First-principles data

| Formula | System | Functional | Remark | Result |
|---|---|---|---|---|
| reaction Ru(dmbd)(CO)3* → Ru(dmbd)(CO)2* + CO* on Ru(10-15) | dmbd: 2,3-dimethylbutadiene | harmonic transition-state theory on optB88-vdW//rev-vdW-DF2 | the same calculation in rev-vdW-DF2 missed its lab check on barriers; it probably has a faster way to split | log10 of the forward rate constant in s⁻¹ at 200 °C 10.5; log10 of the forward rate constant in s⁻¹ at 300 °C 11.0; log10 of the forward rate constant in s⁻¹ at 400 °C 11.3; common logarithm of the reaction probability per molecule striking the surface from the gas at 300 °C 0.0 |
| H-transfer step from adsorbed CH3C(O)2CHC(CH3)O to the Mo(110) surface, CH3C(O)2CHC(CH3)O* → CH3C(O)2CHC(CH2)O* + H* | - | harmonic transition-state theory on optB88-vdW//rev-vdW-DF2 | the same calculation in rev-vdW-DF2 missed its lab check on barriers | log10 of the forward rate constant in s⁻¹ at 200 °C 8.7; log10 of the forward rate constant in s⁻¹ at 300 °C 9.4; log10 of the forward rate constant in s⁻¹ at 400 °C 9.9; log₁₀(k_−1/s⁻¹), reverse step, per site with θ = 1 for each reacting adsorbate, T = 300 °C 5.0 |
| the reaction OH* → H* + O* on Rh(111) precovered with 9.9 O per nm² | 1.01 nm² cell | harmonic transition-state theory on optB88-vdW//rev-vdW-DF2 | the same calculation in rev-vdW-DF2 missed its lab check on clean surfaces' barriers; the layer rearranges into a higher form than its reference, and a lower one may exist; the search may have missed a lower arrangement of the layer | log10 of the forward rate constant in s⁻¹ at 200 °C -0.5; log10 of the forward rate constant in s⁻¹ at 300 °C 1.9; log10 of the forward rate constant in s⁻¹ at 400 °C 3.6 |